Q: What does r²SCAN+rVV10 give for CaSc2Se4 (P2/m)?
A: The occupation n_3d per Sc atom is 1.6, the occupation n_4p per Se atom is 4.9 and the selenium 4p band centre (filled states only, valence band top at zero) is -2.34 eV.